Computed values

alpha-Al2O3 (space group R-3c), Ta on Al's site, net spin 1 μB at charge +1 and 2 μB at charge 0 by HSE (remark: such values missed their lab check) -> E_rel (q = +1, from the q = 0 geometry) 1.16 eV, SHR in charge state +1, from the geometry of charge state 0 15, effective phonon frequency ħΩ for charge state +1 in the +1/0 configuration coordinate diagram 70 meV, E_rel (q = 0, from the q = +1 geometry) 1.17 eV, SHR in charge state 0, from the geometry of charge state +1 15, effective phonon frequency ħΩ for charge state 0 in the +1/0 configuration coordinate diagram 66 meV